DFT results

At the PBE+D3(BJ) level, C substituting for N (site 1 of 8) in Ge2SiN4 (Pm) (1 in 16) (remark: doubtful: it includes the strain energy of another functional's geometry) shows an energy of substitution of 2.76 eV. According to PET-OMat-S (machine-learned potential), the Zr_Hf defect in HfSiS (#129) (1-in-8 doping, with -1% equibiaxial strain parallel to (001)) has an energy of substitution of -0.23 eV. According to DFT-LDA, the N_C defect (site 6 of 6) in GeSi5C6 (#156) (1-in-24 replacement) (remark: doubtful: it includes the strain energy of another functional's geometry) has an energy of substitution of -0.68 eV. At the PET-OMat-S+D3(BJ) (machine-learned potential) level, the Ge_Al defect (site 3 of 6) in triclinic Mn4Al11 (1-in-22 replacement) shows an energy of substitution of 0.25 eV. At the rev-vdW-DF2 level, the As_S defect (next to 3 Ta) in tantalum molybdenum sulfide TaMoS4 (#187) (1-in-16 replacement) (remark: doubtful: it includes the strain energy of another functional's geometry) shows an energy of substitution of 2.57 eV. At the r2SCAN+rVV10 level, the In_Ge defect in Si3GeC4 (#215) (1-in-4 replacement) (remark: doubtful: it includes the strain energy of another functional's geometry) shows an energy of substitution of 2.94 eV. At the PBE+D3(BJ) level, the B_Ge defect (site 1 of 3) in Ge3Si3N8 (#9) (1-in-6 replacement) (remark: doubtful: it includes the strain energy of another functional's geometry) shows an energy of substitution of 0.21 eV. According to DFT (PBE), the I_Se defect (site 1 of 3) in W2Se3Te (#164) (1-in-18 replacement) (remark: doubtful: it includes the strain energy of another functional's geometry) has an energy of substitution of 2.01 eV. At the DFT-LDA level, the Hg_Ga defect in gallium aluminum phosphide GaAlP2 (#115) (1-in-8 replacement) (remark: doubtful) shows an energy of substitution of 1.87 eV. According to DFT (PBEsol), the Bi_Ge defect in GeSi5 (#12) (1-in-6 replacement) has an energy of substitution of 1.33 eV. According to PBEsol+D3, the Sb_As defect (site 2 of 3) in Ga4AlP2As3 (#8) (1-in-9 replacement) (remark: doubtful: it includes the strain energy of another functional's geometry) has an energy of substitution of 0.62 eV. According to revPBE, the Al_Ga defect (site 6 of 6) in Ga6AsSb5 (#8) (1-in-18 replacement) (remark: doubtful: it includes the strain energy of another functional's geometry) has an energy of substitution of -0.01 eV.